Calculated properties

We ran rev-vdW-DF2 on trigonal Sn4Si4C5Ge3 (P3m1, no. 156) (+0.75% biaxial strain parallel to (10-10)) and found that its unit cell dimension c is 27.13 Å, its density is 5.104 g cm⁻³, its average nearest-neighbor distance is 2.109 Å, its minimum first-shell distance around Ge is 2.284 Å, its distance from Ge to its farthest first-shell neighbor is 2.751 Å and its lattice strain perpendicular to the (10-10) planes is -0.282 %.
We ran PBEsol on Ba2SmCu3O7 (Pmmm) (-2% biaxial strain in the (001) plane) and found that its D(E) averaged from about 0.4 eV below to about 0.4 eV above E_F is 0.615 states/eV per atom, its spin polarisation near the Fermi level is 56.69 %, its maximum site-projected spin moment is 4.879 Bohr magnetons, its strain energy is 10.48 meV per atom and its mean in-plane stress σ_∥ (positive = tensile) is -6.698 GPa.